hybrid DFT (HSE06) predicts that monoclinic ZrO$_{2}$ (P21/c) with compensating vacancies on 3.12% of the O sites and 6.25 cat.% Sr successively filling adjacent cation planes perpendicular to the b axis of the polar phase (stress-free, Zr30Sr2O62 cell) (remark: not checked against measurements) has an average ion-clamped dielectric constant ε$_{∞}$ of 4.40.

DFT (LDA) predicts that Si-substituted Hf$_{0.5}$Zr$_{0.5}$O$_{2}$ with the tetragonal P42/nmc structure and an Si cation fraction of 6.25% (clamped to the polar phase's (111) plane at +3% biaxial strain, in its own lowest orientation, one quasi-random Hf15Zr15Si2O64 cell) (remark: not checked against measurements; the tetragonal cell is distorted, and is tetragonal only on average) has an average ion-clamped dielectric constant ε$_{∞}$ of 5.17.

DFT (r2SCAN) gives P21/c HfO$_{2}$ with 3.12% of the cations replaced by Mg, charge-balanced by O vacancies at 1.56% site concentration (stress-free, one quasi-random Hf31MgO63 cell) (remark: not checked against measurements) an average ion-clamped dielectric constant ε$_{∞}$ of 4.48.

hybrid DFT (HSE06) gives t-phase Hf$_{0.5}$Zr$_{0.5}$O$_{2}$ (P42/nmc) with 9.38% Ca (cation-site basis) and 4.69% compensating O vacancies (O-site basis) (stress-free, one quasi-random Zr15Hf14Ca3O61 cell) (remark: not checked against measurements; the tetragonal cell is distorted, and is tetragonal only on average; nearer to cubic than to tetragonal) an average ion-clamped dielectric constant ε$_{∞}$ of 4.40.

DFT (r2SCAN) gives monoclinic (P21/c) HfO2 with La on 6.25% of the cation sites and Nb on 6.25% of the cation sites (stress-free, one quasi-random Hf28La2Nb2O64 cell) (remark: not checked against measurements) an average ion-clamped dielectric constant ε$_{∞}$ of 4.66.

DFT-PBEsol predicts that Ge-substituted ZrO$_{2}$ with the tetragonal P42/nmc structure and an Ge cation fraction of 6.25% (clamped to the polar phase's (111) plane at -3% biaxial strain, in its own lowest orientation, one quasi-random Zr30Ge2O64 cell) (remark: not checked against measurements; the tetragonal cell is distorted, and is tetragonal only on average) has an average ion-clamped dielectric constant ε$_{∞}$ of 5.42.

DFT-PBEsol gives Ti-doped m-Hf$_{0.5}$Zr$_{0.5}$O$_{2}$ (P21/c), 37.5 cat% Ti (stress-free, one quasi-random Ti12Hf10Zr10O64 cell) (remark: not checked against measurements) an average ion-clamped dielectric constant ε$_{∞}$ of 5.92.

DFT (LDA) gives polar orthorhombic HfO$_{2}$ (space group 29) with cation-site Er at 12.5% and compensating O vacancies on 3.12% of the O sublattice (stress-free, one quasi-random Hf28Er4O62 cell) (remark: not checked against measurements) an average ion-clamped dielectric constant ε$_{∞}$ of 5.01.

DFT-PBEsol predicts that polar orthorhombic (Pca21) HfO2 with La on 6.25% of the cation sites, Al on 6.25% of the cation sites and compensating vacancies on 3.12% of the O sites (stress-free, one quasi-random Hf28La2Al2O62 cell) (remark: not checked against measurements; the polar phase is strongly distorted) has an average ion-clamped dielectric constant ε$_{∞}$ of 4.98.

r2SCAN+rVV10 gives tetragonal (P42/nmc) HfO$_{2}$ with Zr on 50% of the cation sites, the dopants occupying adjacent cation planes in turn, normal to the b axis of the polar phase (stress-free, Hf16Zr16O64 cell) (remark: not checked against measurements) an average ion-clamped dielectric constant ε$_{∞}$ of 4.94.

DFT (r2SCAN) predicts that t-phase HfO$_{2}$ (P42/nmc) with 18.8% Sb (cation-site basis) and 4.69% compensating O vacancies (O-site basis) (stress-free, one quasi-random Hf26Sb6O61 cell) (remark: not checked against measurements; the tetragonal cell is distorted, and is tetragonal only on average) has an average ion-clamped dielectric constant ε$_{∞}$ of 4.95.

r2SCAN+rVV10 gives Pca2_1 HfO$_{2}$:(Gd,Si) with 12.5% Gd and 6.25% Si on the cation sublattice and 3.12% charge-compensating V_O on the O sublattice (stress-free, one quasi-random Hf26Gd4Si2O62 cell) (remark: not checked against measurements; the polar phase is strongly distorted) an average ion-clamped dielectric constant ε$_{∞}$ of 4.48.

hybrid DFT (HSE06) gives tetragonal (P42/nmc) HfO$_{2}$ with uncompensated O vacancies on 1.56% of the O sites (stress-free, Hf32O63 cell) (remark: not checked against measurements) an average ion-clamped dielectric constant ε$_{∞}$ of 4.60.

DFT (r2SCAN) gives polar orthorhombic ZrO$_{2}$ (space group 29) with cation-site Sr at 9.38% and compensating O vacancies on 4.69% of the O sublattice (stress-free, one quasi-random Zr29Sr3O61 cell) (remark: not checked against measurements) an average ion-clamped dielectric constant ε$_{∞}$ of 4.80.

DFT (LDA) predicts that monoclinic (P21/c) HfO$_{2}$ with Al on 6.25% and Si on 3.12% of cation sites and compensating vacancies on 1.56% of O sites (stress-free, one quasi-random Hf29Al2SiO63 cell) (remark: not checked against measurements) has an average ion-clamped dielectric constant ε$_{∞}$ of 4.80.

DFT-PBEsol gives C-doped m-ZrO$_{2}$ (P21/c), 6.25 cat% C (stress-free, one quasi-random Zr30C2O64 cell) (remark: not checked against measurements) an average ion-clamped dielectric constant ε$_{∞}$ of 5.10.

hybrid DFT (HSE06) predicts that polar orthorhombic (Pca21) HfO2 with Lu on 6.25% of the cation sites and Ta on 6.25% of the cation sites (stress-free, one quasi-random Hf28Lu2Ta2O64 cell) (remark: not checked against measurements) has an average ion-clamped dielectric constant ε$_{∞}$ of 4.44.

DFT-PBEsol gives t-phase HfO$_{2}$ (P42/nmc) with 6.25% Y (cation-site basis) and 1.56% compensating O vacancies (O-site basis) (clamped to the polar phase's (001) plane at +3% biaxial strain, in its own lowest orientation, one quasi-random Hf30Y2O63 cell) (remark: not checked against measurements; the tetragonal cell is distorted, and is tetragonal only on average) an average ion-clamped dielectric constant ε$_{∞}$ of 4.87.

DFT (r2SCAN) predicts that t-phase Hf$_{0.5}$Zr$_{0.5}$O$_{2}$ (P42/nmc) with 6.25% Gd (cation-site basis) and 1.56% compensating O vacancies (O-site basis) (clamped to the polar phase's (001) plane at -2% biaxial strain, in its own lowest orientation, one quasi-random Hf15Zr15Gd2O63 cell) (remark: not checked against measurements; the tetragonal cell is distorted, and is tetragonal only on average) has an average ion-clamped dielectric constant ε$_{∞}$ of 4.82.

DFT (r2SCAN) gives Lu/Ta co-doped tetragonal ZrO$_{2}$ (P42/nmc) with 6.25% Lu and 6.25% Ta on the cation sites (stress-free, one quasi-random Zr28Lu2Ta2O64 cell) (remark: not checked against measurements) an average ion-clamped dielectric constant ε$_{∞}$ of 5.04.

DFT (r2SCAN) gives monoclinic (P21/c) HfO2 with Ba on 6.25% of the cation sites and Mo on 6.25% of the cation sites (stress-free, one quasi-random Hf28Ba2Mo2O64 cell) (remark: not checked against measurements) an average ion-clamped dielectric constant ε$_{∞}$ of 4.68.

DFT (LDA) gives Ti-substituted HfO$_{2}$ with the tetragonal P42/nmc structure and an Ti cation fraction of 6.25% (clamped to the polar phase's (001) plane at -2% biaxial strain, in its own lowest orientation, one quasi-random Hf30Ti2O64 cell) (remark: not checked against measurements; the tetragonal cell is distorted, and is tetragonal only on average) an average ion-clamped dielectric constant ε$_{∞}$ of 5.24.

r2SCAN+rVV10 gives t-phase Hf$_{0.5}$Zr$_{0.5}$O$_{2}$ (P42/nmc) with 18.8% Dy (cation-site basis) and 4.69% compensating O vacancies (O-site basis) (stress-free, one quasi-random Hf13Zr13Dy6O61 cell) (remark: not checked against measurements; the tetragonal cell is distorted, and is tetragonal only on average; nearer to cubic than to tetragonal) an average ion-clamped dielectric constant ε$_{∞}$ of 4.75.

DFT-PBEsol predicts that polar orthorhombic (Pca21) HfO2 with Ca on 3.12% of the cation sites and Nb on 6.25% of the cation sites (stress-free, one quasi-random Hf29Nb2CaO64 cell) (remark: not checked against measurements) has an average ion-clamped dielectric constant ε$_{∞}$ of 5.24.